DD-RSH-CAM with spin-orbit coupling predicts that Ge4SiS6 in Cc has a theoretical band gap of 2.4 eV.

r²SCAN+rVV10 predicts that ordered LiIn1.75Al0.25GeSb in R3m has an average volume per atom of 26 Å^3/atom.